Calculated properties

Cu3 Ge2 Sc3 Si1 (P-62m), (10-10)-oriented surface, t_film = 5.6 Å by DFT-PBEsol => surface energy 1.91 J m-2
Ge6 Ta3 V7 (P-62m) by DFT-HSE06 => electronic DOS in a window of about ±0.4 eV centered on the Fermi energy 0.419 states/eV per atom
As2 Np1 (P4/nmm), (100)-oriented surface, t_film = 3.9 Å by DFT-PBEsol => nearest-neighbor distance averaged over all atoms 2.670 angstrom, film thickness measured between the outermost atomic centers 2.721 angstrom, smallest interatomic separation 2.581 angstrom
Ca1 Ge2 Mn1 O7 (C2) by LAK => max. atomic spin moment m_s 2.855 μB
As1 S1 U1 (I4/mmm), neutral missing As atom, 30-atom cell, chemical potentials of the pure elements by MACE-MPA-0 (machine-learned potential) => ΔE_f 1.13 eV
Hf1 Ir1 Pd1 Sc1 (F-43m), (110)-oriented surface, t_film = 9.2 Å by HISS+SOC => computed E_gap 0.00 eV
I4 In2 Sr1 (C2/m), (100)-oriented surface, t_film = 12.2 Å by r2SCAN-L => ionization potential 5.79 eV
Ag2 Ba1 Cu1 In1 (I4mm) by DFT-r2SCAN => ΔH_f -0.17 eV per atom
delta-WC, Pb-for-W substitution, sublattice concentration 1/18 by MACE-MPA-0 (machine-learned potential) => substitution energy E_sub 6.66 eV
In3Se4 (R-3m), Lu substituting for In (6-fold site), 1 in 12 by vdW-DF-C09 => electronic DOS in a window of about ±0.4 eV centered on the Fermi energy 0.243 states/eV per atom
Al5 P3 Sb2 (Imm2), (100)-oriented surface, t_film = 4.1 Å by r2SCAN+rVV10 => E_vac − E_CBM 3.65 eV
Cs2VBr6 (Fm-3m), In substituting for V, 1 in 4 by DFT-HSE06 => net spin magnetization integrated over the cell 2 μB, max. atomic spin moment m_s 0.728 μB
Ba2 N3 P1 (P-1), (001)-oriented surface, t_film = 12.5 Å by DFT-r2SCAN => ionization potential 3.24 eV
S1 Sn1 Te1 (P42mc) by r2SCAN+D3(BJ) => volume 31.0 Å3/atom
Rb1 S4 Tl1 Y2 (P-6m2) by DFT-r2SCAN => hole effective mass (harmonic mean over directions) 1.020 m_0
Be1 Cd1 Se2 (I-42d), (110)-oriented surface, t_film = 6.0 Å by DFT-r2SCAN => E_vac − E_CBM 3.56 eV
Cu1 Mg1 Pd1 Zr1 (F-43m), (110)-oriented surface, t_film = 9.1 Å by DFT-r2SCAN => WF 3.66 eV
C4 Ta3 Zr1 (R-3m) by DFT-r2SCAN => electronic DOS in a window of about ±0.4 eV centered on the Fermi energy 0.283 states/eV per atom
C1 Hf6 N2 (P-31m), neutral H interstitial defect, 27-atom cell, chemical potentials of the pure elements by DFT-r2SCAN => ΔE_f -1.14 eV
Ir7 Zn1 (Fm-3m) by DFT-HSE06 (remark: doubtful) => electronic DOS in a window of about ±0.4 eV centered on the Fermi energy 0.515 states/eV per atom
IrSbS (Pca21), (100) surface, 9.0 Å film by DFT-HSE06 => nearest-neighbor distance averaged over all atoms 2.392 angstrom, film thickness measured between the outermost atomic centers 7.576 angstrom, smallest interatomic separation 2.262 angstrom
Ag1 Al7 (P4/mmm), neutral missing Ag atom, cell size N_atoms = 32 by DFT-HSE06 (remark: doubtful) => electronic DOS in a window of about ±0.4 eV centered on the Fermi energy 0.318 states/eV per atom
Au4 Ga2 In1 (R-3m), (10-11)-oriented surface, t_film = 10.9 Å by HISS (remark: doubtful: it includes the strain energy of another functional's geometry) => surface energy 0.53 J m-2
Cl6 In2 K1 La1 (R3), neutral H interstitial defect, cell size N_atoms = 30 by HISS => computed maximum gap around the Fermi energy 1.951 eV, computed HOMO-LUMO energy gap ΔE_HL 1.892 eV, net spin magnetization integrated over the cell 1 μB, max. atomic spin moment m_s 0.115 μB
Ru7B3 (P63mc), Cd substituting for Ru (site 1 of 3), 1 in 28 by r2SCAN+SOC (remark: doubtful: it includes the strain energy of another functional's geometry) => substitution energy E_sub 1.51 eV
Ir4 Ni5 (I4/mmm), (110)-oriented surface, t_film = 22.0 Å by DFT-PBEsol => WF 5.32 eV
Al2 Ga2 Mn3 O12 Y1 (C2/m) by DFT-HSE06 (remark: not the ground state) => ΔH_f -2.44 eV per atom
TiSi3TaC5 (P3m1), N substituting for C (site 2 of 5), 1 in 20 by DFT-r2SCAN => electronic DOS in a window of about ±0.4 eV centered on the Fermi energy 0.169 states/eV per atom
vysotskite (PdS), Cd-for-Pd substitution (site 2 of 3), sublattice concentration 1/16 by DFT-HSE06 => unit cell dimension a 6.537 angstrom, length of lattice vector c 6.590 angstrom, doped-site bond distance d_avg, averaged over the 4 nearest neighbours 2.557 angstrom, relative variation of the volume per atom 2.227 %
Ag1 F4 Na1 O4 V2 (P2/c), neutral missing Ag atom, 48-atom cell, chemical potentials of the pure elements by DFT-PBEsol => ΔE_f 1.16 eV
BiNbO4 (Cmc21), (110) surface, 11.3 Å film by DFT-HSE06 => ionization potential 7.32 eV
Bi1 Cs1 Na2 (Fm-3m), (110)-oriented surface, t_film = 8.6 Å by SevenNet-l3i5 (machine-learned potential) => surface energy 0.05 J m-2